DFT results

La3Th4Ga3 [Im-3m] / DFT (r2SCAN) / density 8.41 g/cm3 / energy relative to competing phases 171 meV atom⁻¹ / E_coh 4.65 eV atom⁻¹ / electronic density of states at the Fermi level N(E_F) 1.06 per eV per atom
Al4Si3C6 [P63mc], no spin / DFT (r2SCAN) / density 3.09 g/cm3 / E_coh 5.88 eV atom⁻¹
high-pressure monoclinic NbS3 / r2SCAN+rVV10 / density 4.16 g/cm3 / energy relative to competing phases -37 meV atom⁻¹ / E_coh 4.97 eV atom⁻¹ / electronic density of states at the Fermi level N(E_F) 0.11 per eV per atom; vs experimental value: NbS3 (distorted ZrSe3 type, P-1): density 4.143 g/cm³
Al2MoSe4 [P63/mmc] / r2SCAN+rVV10 / density 4.97 g/cm3 / energy relative to competing phases 240 meV atom⁻¹ / E_coh 4.11 eV atom⁻¹
Cr2Si [P31m] / DFT (r2SCAN) / density 5.53 g/cm3 / energy relative to competing phases 83 meV atom⁻¹ / E_coh 3.99 eV atom⁻¹ / electronic density of states at the Fermi level N(E_F) 0.48 per eV per atom
Li4IrO4 [C2/m] / DFT (r2SCAN) / density 4.66 g/cm3 / energy relative to competing phases 106 meV atom⁻¹ / E_coh 4.36 eV atom⁻¹
BiCoGaO6 [P1] / r2SCAN+U+rVV10 / density 6.09 g/cm3 / energy relative to competing phases 113 meV atom⁻¹
TaNiP [P-62m] / DFT (r2SCAN) / density 11.66 g/cm3 / energy relative to competing phases 73 meV atom⁻¹ / E_coh 6.07 eV atom⁻¹ / electronic density of states at the Fermi level N(E_F) 0.44 per eV per atom
Nb2VO7 [P2_1/c] / r2SCAN+U+rVV10 / density 5.15 g/cm3 / energy relative to competing phases 23 meV atom⁻¹
SnVO3F [Pmn2_1] / r2SCAN+rVV10 / density 5.73 g/cm3 / energy relative to competing phases 20 meV atom⁻¹ / E_coh 5.43 eV atom⁻¹ / electronic density of states at the Fermi level N(E_F) 0.06 per eV per atom
Ag5TiS4 [P-1] / r2SCAN+rVV10 / density 6.21 g/cm3 / energy relative to competing phases 98 meV atom⁻¹ / E_coh 3.73 eV atom⁻¹ / electronic density of states at the Fermi level N(E_F) 0.24 per eV per atom
BiGeSe4 [P2_1/c] / r2SCAN+rVV10 / density 5.66 g/cm3 / energy relative to competing phases 65 meV atom⁻¹ / E_coh 3.17 eV atom⁻¹
Mn3Zn3C [Pbcm] / DFT (PBEsol) / density 7.99 g/cm3 / energy relative to competing phases 90 meV atom⁻¹ / electronic density of states at the Fermi level N(E_F) 0.60 per eV per atom
LaCu2O4 [C2/c] / r2SCAN+U / density 6.49 g/cm3 / energy relative to competing phases -21 meV atom⁻¹
Cr2V2O7 [P-1] / r2SCAN+U / density 4.82 g/cm3 / energy relative to competing phases 10 meV atom⁻¹
tetragonal LaC2 / DFT (r2SCAN) / density 5.27 g/cm3 / energy relative to competing phases -14 meV atom⁻¹ / E_coh 6.71 eV atom⁻¹ / electronic density of states at the Fermi level N(E_F) 0.33 per eV per atom; vs experimental value: density 5.29 g/cm³ (CaC2 type)